Simulation summary

We ran r²SCAN on BaNiPbSn₃ [Cmcm] and found that its transport spin polarization (negative if minority spins dominate) is 0.0 %, its smallest principal value of the plasma frequency tensor is 3.93 eV, its largest plasma energy ħω_p along any direction is 4.51 eV, its ρλ is 17.3 10⁻¹⁶ Ω m², its minimum ρλ over the transport axes is 15.7 10⁻¹⁶ Ω m² and its ρ × λ (worst-case axis) is 19.8 10⁻¹⁶ Ω m².
When LiCu₂Si [Fm3̄m] is calculated with PBE, the transport spin polarization (negative if minority spins dominate) is 0.0 %.
We ran r²SCAN+rVV10 on Bi2Te3-type In₂Te₃ and found that its transport spin polarization (negative if minority spins dominate) is 0.0 %.
When Hf6AlPb2 [P-62m] is calculated with r²SCAN+rVV10, the transport spin polarization (negative if minority spins dominate) is 0.0 %, the root-mean-square band velocity at EF is 3.72 10⁵ m/s, the smallest principal value of the plasma frequency tensor is 1.96 eV, the ρλ is 23.3 10⁻¹⁶ Ω m², the minimum ρλ over the transport axes is 11.3 10⁻¹⁶ Ω m² and the ρ × λ (worst-case axis) is 49.8 10⁻¹⁶ Ω m².
We ran r²SCAN on D022-TiGa3 [I4/mmm] and found that its transport spin polarization (negative if minority spins dominate) is 0.0 %.
We ran r²SCAN on Ta₂NbSe₂ [I4/mmm] and found that its transport spin polarization (negative if minority spins dominate) is 0.0 %, its smallest principal value of the plasma frequency tensor is 1.76 eV, its largest plasma energy ħω_p along any direction is 5.28 eV, its ρλ is 18.2 10⁻¹⁶ Ω m², its minimum ρλ over the transport axes is 12.8 10⁻¹⁶ Ω m² and its ρ × λ (worst-case axis) is 109.0 10⁻¹⁶ Ω m².
When CsPd₅BiS₂ [P4/mmm] is calculated with r²SCAN+rVV10, the transport spin polarization (negative if minority spins dominate) is 0.0 %, the root-mean-square band velocity at EF is 5.45 10⁵ m/s, the smallest principal value of the plasma frequency tensor is 0.63 eV, the ρλ is 20.5 10⁻¹⁶ Ω m², the minimum ρλ over the transport axes is 13.9 10⁻¹⁶ Ω m² and the ρ × λ (worst-case axis) is 443.4 10⁻¹⁶ Ω m².
When TaCuGa [Cmcm] is calculated with r²SCAN, the transport spin polarization (negative if minority spins dominate) is 0.0 %, the smallest principal value of the plasma frequency tensor is 2.16 eV, the largest plasma energy ħω_p along any direction is 3.04 eV, the ρλ is 27.9 10⁻¹⁶ Ω m², the minimum ρλ over the transport axes is 20.2 10⁻¹⁶ Ω m² and the ρ × λ (worst-case axis) is 36.2 10⁻¹⁶ Ω m².
When Zr₂P₃S [P4/nmm] is calculated with r²SCAN+rVV10, the transport spin polarization (negative if minority spins dominate) is 0.0 %, the root-mean-square band velocity at EF is 5.96 10⁵ m/s, the smallest principal value of the plasma frequency tensor is 0.76 eV, the ρλ is 22.7 10⁻¹⁶ Ω m², the minimum ρλ over the transport axes is 15.6 10⁻¹⁶ Ω m² and the ρ × λ (worst-case axis) is 285.3 10⁻¹⁶ Ω m².
We ran r²SCAN+rVV10 on La₂Ge₂Br [I4₁/amd] and found that its transport spin polarization (negative if minority spins dominate) is 0.0 %, its root-mean-square band velocity at EF is 4.62 10⁵ m/s, its smallest principal value of the plasma frequency tensor is 0.27 eV, its ρλ is 39.5 10⁻¹⁶ Ω m², its minimum ρλ over the transport axes is 26.5 10⁻¹⁶ Ω m² and its largest plasma energy ħω_p along any direction is 3.00 eV.
We ran r²SCAN on ThMoB₄ [Cmmm] and found that its transport spin polarization (negative if minority spins dominate) is -11 %, its smallest principal value of the plasma frequency tensor is 2.16 eV, its largest plasma energy ħω_p along any direction is 3.29 eV, its ρλ is 22.6 10⁻¹⁶ Ω m², its minimum ρλ over the transport axes is 16.5 10⁻¹⁶ Ω m² and its ρ × λ (worst-case axis) is 36.3 10⁻¹⁶ Ω m².
We ran r²SCAN on Ta₂NbS₆ [P3̄1m] and found that its transport spin polarization (negative if minority spins dominate) is 0.0 %, its smallest principal value of the plasma frequency tensor is 2.05 eV, its largest plasma energy ħω_p along any direction is 5.24 eV, its ρλ is 13.8 10⁻¹⁶ Ω m², its minimum ρλ over the transport axes is 10.1 10⁻¹⁶ Ω m² and its ρ × λ (worst-case axis) is 49.9 10⁻¹⁶ Ω m².
When Pd₂ZnAl [Fm3̄m] is calculated with r²SCAN, the transport spin polarization (negative if minority spins dominate) is 0.0 %, the smallest principal value of the plasma frequency tensor is 8.30 eV, the largest plasma energy ħω_p along any direction is 8.30 eV, the ρλ is 7.6 10⁻¹⁶ Ω m², the minimum ρλ over the transport axes is 7.6 10⁻¹⁶ Ω m² and the ρ × λ (worst-case axis) is 7.6 10⁻¹⁶ Ω m².
When Rb2Au3Zn3 [P3m1] is calculated with r²SCAN+rVV10, the transport spin polarization (negative if minority spins dominate) is 0.0 %, the root-mean-square band velocity at EF is 9.12 10⁵ m/s, the smallest principal value of the plasma frequency tensor is 1.69 eV, the ρλ is 20.9 10⁻¹⁶ Ω m², the minimum ρλ over the transport axes is 15.0 10⁻¹⁶ Ω m² and the ρ × λ (worst-case axis) is 97.1 10⁻¹⁶ Ω m².
We ran r²SCAN+rVV10 on ZrTaTe₆ [P2₁/m] and found that its transport spin polarization (negative if minority spins dominate) is 0.0 %, its root-mean-square band velocity at EF is 8.55 10⁵ m/s, its smallest principal value of the plasma frequency tensor is 0.83 eV, its ρλ is 29.4 10⁻¹⁶ Ω m², its minimum ρλ over the transport axes is 12.7 10⁻¹⁶ Ω m² and its ρ × λ (worst-case axis) is 301.8 10⁻¹⁶ Ω m².
When YRuB₂ [Pnma] is calculated with r²SCAN+rVV10, the transport spin polarization (negative if minority spins dominate) is 0.0 %, the root-mean-square band velocity at EF is 1.83 10⁵ m/s, the smallest principal value of the plasma frequency tensor is 2.07 eV, the ρλ is 21.6 10⁻¹⁶ Ω m², the minimum ρλ over the transport axes is 19.6 10⁻¹⁶ Ω m² and the ρ × λ (worst-case axis) is 24.5 10⁻¹⁶ Ω m².